Computed values

Formula & System & Functional & Remark & Result \\
\hline
the reaction CHICO* → CICO* + H* on Ru(0001) & - & rev-vdW-DF2 & this method missed its lab check; probably too high; only an estimate, as no saddle converged; further bonds break past the saddle; the top lies below the separated reactants or products & energy barrier for the surface reaction from the adsorbed initial state 0.78 eV; saddle-point energy with respect to the gaseous reactant -2.54 eV \\
cleavage of adsorbed CH$_2$NH into adsorbed CHNH and one H adatom on the Si-terminated (021) face of TiSi$_2$ in the C49 structure (lattice constants ordered a < c < b) & - & RPBE//rev-vdW-DF2 & the surface itself rearranges & energy barrier for the surface reaction from the adsorbed initial state 0.92 eV \\
the reaction Rh(chd)* → Rh* + chd* on Rh(211) & chd: 1,3-cyclohexadiene & rev-vdW-DF2 & this method missed its lab check & energy barrier for the surface reaction from the adsorbed initial state 0.73 eV \\
reaction MoH2(Cp)* → MoH(Cp)* + H* on Mo(321) & - & RPBE//rev-vdW-DF2 & the barrier may be far too high, as the path may not begin at the reactant's lowest pose; the top lies below the separated reactants or products & energy barrier for the surface reaction from the adsorbed initial state -0.15 eV \\
bond-breaking step CCHCHCHCHC* → CCHCHCHCC* + H* on oxygen-precovered iridium (111), 5.8 O nm⁻² & 1.03 nm² cell & rev-vdW-DF2 & this method missed its lab check on clean surfaces' barriers; the barrier may be too high, as the path starts above the reactants' lowest state & energy barrier for the surface reaction from the adsorbed initial state 1.75 eV; activation energy of the reverse reaction from the separately adsorbed products 1.35 eV; change in transition-state energy from the clean surface, with both energies relative to the gas 1.31 eV \\
SiClF$_3$(ads) → SiClF$_2$(ads) + F(ads) on Si-terminated tetragonal WSi$_2$(112) & - & optB88-vdW//rev-vdW-DF2 & the same calculation in rev-vdW-DF2 missed its lab check & energy barrier for the surface reaction from the adsorbed initial state 0.72 eV; saddle-point energy with respect to the gaseous reactant 0.36 eV \\
cleavage of cyclo[CH(SiI)CHCHCHCH]* into C5H5* and SiI* on the Si-terminated (10-11) facet of hexagonal-phase MoSi$_2$ & - & rev-vdW-DF2 & this method missed its lab check; the surface itself rearranges & energy barrier for the surface reaction from the adsorbed initial state 0.97 eV \\
the reaction (CH3)3CNH* → CH3C(CH3)NH* + CH3* on N/Ti-terminated TiN(100) & - & r2SCAN+rVV10//rev-vdW-DF2 & the same calculation in rev-vdW-DF2 missed its lab check & energy barrier for the surface reaction from the adsorbed initial state 1.60 eV \\
NH$_2$* dissociation to NH* + H* at the (111) surface of copper & - & optB88-vdW//rev-vdW-DF2 & the same calculation in rev-vdW-DF2 missed its lab check & energy barrier for the surface reaction from the adsorbed initial state 1.49 eV \\
cyclo[C(CH$_2$CH$_3$)(SiH)CHCHCHCH]* → cyclo[C(CH$_2$CH$_3$)(Si)CHCHCHCH]* + H* on Ni/Si-terminated NiSi(111) & - & optB88-vdW//rev-vdW-DF2 & the same calculation in rev-vdW-DF2 missed its lab check; the surface itself rearranges & energy barrier for the surface reaction from the adsorbed initial state 0.64 eV \\
the reaction SiC* → C* + Si* on Al-terminated Al3Ti(110) & - & r2SCAN+rVV10//rev-vdW-DF2 & the same calculation in rev-vdW-DF2 missed its lab check & energy barrier for the surface reaction from the adsorbed initial state 1.16 eV \\
SiI$_3$CH$_2$CHCH$_2$* → CH$_2$CHCH$_2$* + SiI$_3$* on Si-terminated NiSi$_2$(111) & - & r2SCAN+rVV10//rev-vdW-DF2 & the same calculation in rev-vdW-DF2 missed its lab check; only an estimate, as no saddle converged & energy barrier for the surface reaction from the adsorbed initial state 1.38 eV; saddle-point energy with respect to the gaseous reactant -0.06 eV \\